Simulation summary

r2SCAN+rVV10 run on hydroxylated monoclinic HfO2(001), with 7.6 bridging OH per nm², reaction O-Zr(NMe2)3* + H2O → O-Zr(NMe2)2(OH)* + HNMe2 (co-reactant's ligand exchange; following O-H* + Zr(NMe2)4 → O-Zr(NMe2)3* + HNMe2; the grafted Zr is bonded to two O and one OH of the surface), 1.06 nm² cell finished: length of the new Zr-O bond in the product = 1.96 Å
r2SCAN+rVV10 run on Ca-substituted Ruddlesden-Popper Sr4Ti3O10 (1 Ca on Sr sites per 2 f.u.), stress-free, space group P1 (remark: not checked against measurements) finished: share of O in the valence band edge = 0.98, share of Ti in the conduction band edge = 0.95
PBE0-D3(BJ)/SMD//B3LYP-D4 run on aqueous cleavage of the Si-O bond of Si-OH at a corner of the cage Si4O6, whose other corners bear H (a cluster model of SiO2) by water, 3 further explicit waters, in pure water, associative path (remark: this method missed its lab check) finished: Gibbs energy of the reactant complex relative to the separated reactants (25 °C) = 8.0 kJ/mol, Gibbs energy of the first transition state relative to the separated reactants (Si-O forms, 25 °C) = 41.4 kJ/mol, Gibbs energy of the first intermediate relative to the separated reactants (adduct, 25 °C) = 24.9 kJ/mol, Gibbs energy of the second intermediate relative to the separated reactants (adduct, 25 °C) = 42.8 kJ/mol, Gibbs energy of the third intermediate relative to the separated reactants (adduct, 25 °C) = 25.7 kJ/mol, Gibbs energy of the fourth transition state relative to the separated reactants (Si-O breaks, 25 °C) = 35.5 kJ/mol
r²SCAN run on W [Pm-3n], interstitial Br, under 1 bar each of HBr and H2, if no compound forms (remark: not checked against measurements) finished: log10 of the solubility in Br atoms per host atom (100 °C) = -137.9, log10 of the solubility in Br atoms per host atom (400 °C) = -79.0, log10 of the solubility in Br atoms per host atom (800 °C) = -51.7